Calculated properties

When an O atom (bonded to 3 In and 1 Ga; 3.04 Å from the defect) (the lower in coupling of 2 such) at an O vacancy holding one H (charge +1; as H on metal; the missing O was bonded to 2 Ga and 1 Zn; nearest metals Ga at 1.8 Å, Ga at 2.1 Å, Zn at 2.7 Å, In at 3.6 Å and In at 3.9 Å) in amorphous InGaZnO4 with a low mass density of 5.24 g cm⁻³ is calculated with r2SCAN (remark: such values missed their lab check; a learned potential made the glass), the NQCC C_Q for ¹⁷O is -2.26 MHz and the quadrupole asymmetry parameter η is 0.19.
We ran LAK on r²SCAN geometries on the 36 Zn atoms in amorphous gallium zinc oxide with an atomic Ga:Zn ratio of 1:1 (sample 1, generated by quenching, no defect introduced) (remark: such values missed their lab check; a learned potential made the glass) and found that its avg. ⁶⁷Zn QCC magnitude (C_Q, all sites) is 20.3 MHz, its mean abs(C_Q) of ⁶⁷Zn (29 sites, Zn–O CN = 4) is 21.5 MHz and its mean abs(C_Q) of ⁶⁷Zn (7 sites, Zn–O CN = 5) is 15.5 MHz.
When the reaction O-H* + Ru(EtCp)2 → O-Ru(EtCp)* + EtCpH (Ru(EtCp)2 = bis(ethylcyclopentadienyl)ruthenium) at a full inhibitor layer of butanethiol (bound by BuSH + OH* → C4H9S* + H2O; 3.0 per nm²) on hydroxylated m-ZrO2(-111) with 4.5 × 10¹⁴ bridging OH/cm² (in-plane cell area 1.33 nm², pressure of the gas 10 Pa) is calculated with transition-state theory on HSE06-D3(BJ)//r²SCAN+rVV10 (remark: not checked against measurements; from a constrained structure, not a true saddle; other bonds change too; with estimated vibrations), the common logarithm of the net per-site reaction rate in s⁻¹ at 150 °C, competition from other reactions ignored is -36.1, the common logarithm of the net per-site reaction rate in s⁻¹ at 250 °C, competition from other reactions ignored is -29.6 and the common logarithm of the net per-site reaction rate in s⁻¹ at 350 °C, competition from other reactions ignored is -25.1.
We ran PBEsol ΔSCF on r²SCAN+rVV10 geometries on an O atom (in C4H8O; bonded to C, and to Si of the surface) of reacted butanal (inserted into a surface Si-O bond) on amorphous SiO2 with 4.1 F per nm² (coverage 0.69 per nm²) (remark: not checked against measurements; one small patch, and a learned potential made the glass; the surface is metastable, as it has a lower form; other products may be lower) and found that its core-level O 1s binding-energy shift (relative to O bonded to C in gaseous butanal) is 0.16 eV.
We ran PBEsol on Si3N4 (trisilicon tetranitride) (space group P6_3/m) (structure type β-Si3N4, shear loading on (10-10) parallel to [-12-10], other σij = 0) and found that its shear component of the Cauchy stress at an imposed shear strain of 1.4% is 1.52 GPa, its shear component of the Cauchy stress at an imposed shear strain of 3.5% is 3.76 GPa, its shear component of the Cauchy stress at an imposed shear strain of 7% is 7.41 GPa, its shear component of the Cauchy stress at an imposed shear strain of 10.5% is 10.9 GPa, its shear component of the Cauchy stress at an imposed shear strain of 14% is 14.3 GPa and its shear component of the Cauchy stress at an imposed shear strain of 17.5% is 17.6 GPa.
When gas-phase C3F3 fragmentation yielding CF2C and CF (parent molecule: trifluoropropargyl radical) is calculated with r²SCAN-D4//ωB97X-D3(BJ) (remark: not checked against measurements), the D_0 is 5.86 eV.
We ran RPBE on rescaled r²SCAN geometries on a freestanding 5.01 nm (100) film of Cu (copper) (space group Fm-3m) (at 300 K, for charge transport in the [001] direction in a slab of 28 atomic planes) (remark: not checked against measurements) and found that its ballistic conductance per unit width for a Fermi level shift of -0.2 eV is 66.2 G₀/nm, its ballistic conductance per unit width for a Fermi level shift of -0.1 eV is 67.2 G₀/nm, its ballistic conductance per unit width for a Fermi level shift of +0.1 eV is 69.1 G₀/nm and its ballistic conductance per unit width for a Fermi level shift of +0.2 eV is 69.8 G₀/nm.
When a freestanding 3.01 nm (111) film of RhAl (rhodium aluminide) (space group Pm-3m) (35 atomic layers, Al-terminated on both sides, T = 300 K, transport along [1-21]) is calculated with RPBE on rescaled r²SCAN geometries (remark: not checked against measurements), the ballistic conductance per unit width for a Fermi level shift of -0.2 eV is 14.7 G₀/nm, the ballistic conductance per unit width for a Fermi level shift of -0.1 eV is 16.0 G₀/nm, the ballistic conductance per unit width for a Fermi level shift of +0.1 eV is 15.0 G₀/nm and the ballistic conductance per unit width for a Fermi level shift of +0.2 eV is 16.7 G₀/nm.
When the gas-phase dissociation InMe(OH2)⁻ (in loosely held pieces) → In(OH2)⁻ (as loosely held pieces) + CH3 is calculated with ωB97M-V//ωB97X-D3(BJ) (remark: not checked against measurements), the 0 K dissociation energy is 2.08 eV.
We ran r²SCAN+rVV10 on an O atom (bonded to C, and to Ru of the surface; one of 3 alike) of intact adsorbed Mo(CO)6 on clean RuAl(110) surface (surface coverage 1.00 nm⁻²) (remark: at best metastable, as a reacted form is lower) and found that its O-C bond distance is 1.23 Å, its adsorbate–surface O–Ru bond length is 2.19 Å and its z coordinate relative to the highest non-hydrogen atom of the slab without adsorbate is 2.1 Å.
We ran HSE06 on r²SCAN geometries on an In atom (neighbours O at 2.03, 2.11, 2.21 and 2.62 Å; nearest metal Ga at 3.37 Å; 1.85 Å from the defect) with the most spin in its sphere at an O vacancy (charge +1; the missing O was bonded to 2 In and 1 Ga; nearest metals In at 1.8 Å, In at 2.1 Å, Ga at 2.3 Å, In at 3.0 Å and Ga at 3.4 Å) in amorphous In-Ga-Zn oxide (In:Ga:Zn = 3:2:1) (remark: a learned potential made the glass; it may ionize in a larger cell; this form is never the stable one in HSE06) and found that its s-like net spin within the atom's PAW radius is 0.165 electrons, its p-orbital spin population in the atom's PAW sphere is 0.087 electrons and its spin-up minus spin-down d occupation in the atom's PAW sphere is 0.003 electrons.
When a free pair of neutral gallium and thallium atoms (lowest-energy electronic solution found, vs. two non-interacting atoms) is calculated with scalar-relativistic r²SCAN (remark: not checked against measurements), the E_int at R = 0.35 Å is 8705.3 eV, the E_int at R = 0.4 Å is 5985.5 eV, the E_int at R = 0.45 Å is 4234.0 eV, the E_int at R = 0.5 Å is 3032.0 eV, the E_int at R = 0.6 Å is 1596.2 eV and the E_int at R = 0.7 Å is 898.9 eV.
When single Bi adatom on a freestanding 1T-SnS2 monolayer is calculated with HSE06 (remark: a carrier spreads over the cell; such sites, shapes and spins missed their lab check), the overall spin moment when the charge is 0 is 1 Bohr magnetons, the nearest-neighbor Bi–S distance in charge state 0 is 2.65 Å, the out-of-plane height of Bi above the monolayer's outer atomic plane in the 0 charge state is 0.84 Å and the Bader charge on Bi (q = 0) is 1.02 e.
When interstitial O at the asymmetric 53° grain boundary (12 -10 -2 3)/(-4 -6 10 13) in hcp Ru (MLFF-screened site, rank 47 out of 161 counting from the most stable, areal solute concentration 0.77 atoms/nm²) is calculated with RPBE (remark: not checked against measurements), the energy change on moving the solute from its most stable site in bulk Ru to this site (negative if bound) is -1.20 eV.
We ran B2GP-PLYP-D3(BJ)//ωB97X-D3(BJ) on the gas-phase dissociative ionization e⁻ + Si(OMe)(OEt) → Si(OMe)⁺ + OEt + 2 e⁻ (remark: not checked against measurements; a structure keeps a stray imaginary mode) and found that its Eth (thermochemical, 0 K) is 10.90 eV.
When a free pair of neutral rubidium and lanthanum atoms (lowest-energy electronic solution found, vs. two non-interacting atoms) is calculated with scalar-relativistic CCSD(T) (remark: not checked against measurements), the E_int at R = 0.4 Å is 5548.8 eV, the E_int at R = 0.45 Å is 3958.2 eV, the E_int at R = 0.5 Å is 2930.4 eV, the E_int at R = 0.7 Å is 1005.8 eV, the E_int at R = 0.8 Å is 612.9 eV and the E_int at R = 0.9 Å is 397.0 eV.
When Mo in an interstitial position (Mo_i) in gamma-indium(II) selenide (space group R3m) is calculated with HSE06 (remark: a lower state may be missing; less sure for a partly filled d or f shell; a charge may not be stable; this method missed its lab check), the trap level Et − Ev (3+/2+) is 0.25 eV and the trap depth Ec − Et (3+/2+) is 0.91 eV.
When the reaction Ru(PhEt)(Et-chd) → Ru(PhEt)* + Et-chd* (Ru(PhEt)(Et-chd) = (1-ethyl-1,4-cyclohexadiene)(ethylbenzene)ruthenium) at a full inhibitor layer of acetylacetone (enol) (bound by Hacac → C5H7O2* + ½ H2; 3.4 per nm²) on clean TiN(100) surface (in-plane cell area 1.78 nm², pressure of the gas 10 Pa) is calculated with transition-state theory on rev-vdW-DF2//r²SCAN+rVV10 (remark: not checked against measurements; a surface atom is drawn up, over an unknown barrier; from a constrained structure, not a true saddle; its electronic state is in doubt; with estimated vibrations), the log10 of the rate constant from the adsorbed state in s⁻¹ at 250 °C is -54.3.
We ran r²SCAN (VASP) on Ge on Ga's site at the antiphase boundary on (110) in GaAs (space group F-43m) (after sliding sideways from the ideal structure, charge +1) (remark: not checked against measurements) and found that its E_seg at the site nearest the fault plane, negative for binding is -0.381 eV.
When the (001) face of PtSi (platinum monosilicide) (space group Pnma) (outer planes as cut: Pt/Pt/Si/Si at depths of 0.0/0.7/1.3/2.3 Å, axes: 5.7 × 3.6 × 6.0 Å) is calculated with RPBE//rev-vdW-DF2 (remark: not checked against measurements), the surface energy (at mid-range chemical potentials) is 1.43 J m-2.
We ran r2SCAN on 4H-SiC:Ge (P63mc, [Ge] = 1.3×10²¹ cm⁻³, 2.78% of Si sites) (neutral dopant in a periodic supercell, hexagonal site with 4 C neighbors, undoped r2SCAN lattice parameters, 3m site symmetry, without SOC) (remark: not checked against measurements; another form is close in energy, and other methods may prefer it) and found that its EV(doped) − EV(undoped) with the host cores aligned is 0.010 eV, its Bloch spectral weight of the VB edge is 99 %, its Ge contribution to the valence band maximum is 1.2 %, its conduction-band shift ΔEc relative to the undoped crystal, aligned at the host cores is 0.023 eV, its fraction of spectral weight preserved at the conduction band edge is 99 % and its proportion of the CBM wavefunction residing on Ge is 1.5 %.
We ran r²SCAN+rVV10 on the reaction Si-O + HCl → Si-Cl + H-O of one molecule with one Si-O bond in Si32C16O48H32 supercell representing OSG (SiCOH) with one CH2 bridge per three oxygen bridges (one bond chosen as representative, 1.62 Å long, coordination 3 O + 1 C at the attacked Si and 2 Si at the leaving O, angle at that O 142°) (remark: this method missed its lab check on reaction energies; the glass is a bond-switching model; the attacked bond doesn't fully break) and found that its ΔGr (T = 25 °C, pi = 1 bar for every gas) is 2.05 eV, its ΔGr (T = 400 °C, pi = 1 bar for every gas) is 2.65 eV and its ΔGr (T = 900 °C, pi = 1 bar for every gas) is 3.43 eV.
When the reaction Si3H8(g) + H* → SiH3* + Si2H6(g) (exchange with a surface group; the molecule's Si atom gives one of its own H atoms to the leaving group, and takes the surface's) at a surface Si atom on H/Si(111) (A = 1.15 nm² per surface cell) is calculated with HSE06-D3(BJ)//r²SCAN+rVV10 (remark: not checked against measurements), the E_ads before reaction (negative = bound) is -0.48 eV, the net reaction energy including product desorption, from separated reactants to separated products is -0.35 eV, the ΔE_rxn from the separated reactants to the adsorbed products, prior to desorption is -0.72 eV and the energy required to desorb the gaseous product is 0.38 eV.
When the ligand transfer F* + SiCl2(CH3)2 → Cl* + SiFCl(CH3)2, which hands Cl to a top Ti atom (originally bonded to 4 O and 2 F) on fluorinated anatase TiO2(101), with 10.3 F per nm² (1.16 nm² cell) is calculated with HSE06-D3(BJ)//r²SCAN+rVV10 (remark: r2SCAN+rVV10 missed its lab check on barriers; includes a rearrangement after desorption), the highest overall barrier between any state and a later state, with the desorption step counted is 1.40 eV.